| crystal | space group | experiment | theory | ρ [g/cm³] | energy relative to competing phases [meV per atom] | cohesive energy Ec [eV/atom] |
|---|---|---|---|---|---|---|
| silver bismuth sulfide AgBiS₂ | No. 152 | AgBiS2 (matildite, P-3m1): density 6.9 g/cm³ (specific gravity of mineral) | DFT-r2SCAN | 6.79 | -2 | 3.09 |